Simulation summary

According to PET-OMat-S (machine-learned potential), In3GaSb4 (R3m, rhombohedral) has a polycrystalline shear modulus in the Voigt-Reuss-Hill approximation of 18.10 GPa, a VRH Young's modulus of 46.91 GPa, a C11 of 66.05 GPa, a C12 of 26.86 GPa, a C13 of 21.04 GPa and a C33 of 75.32 GPa.
At the GFN1-xTB (tight binding) level, Sn2GeSi (Pmm2) (+1% uniaxial strain along [001]) shows an energy relative to the unstrained structure of 0.412 meV/atom and a uniaxial stress (tension positive) of 0.421 GPa.